DFT (LDA) gives a neutral N vacancy (site 1 of 3) in ZrTi7N4 in Amm2 (24-atom cell, from the pure elements) (remark: doubtful: it includes the strain energy of another functional's geometry) a formation energy of 5.76 eV.
RPBE predicts that a neutral O vacancy (site 4 of 5) in SrTiGeO5 in P21/c (32-atom cell, from the pure elements) (remark: doubtful: it includes the strain energy of another functional's geometry) has a formation energy of 5.37 eV.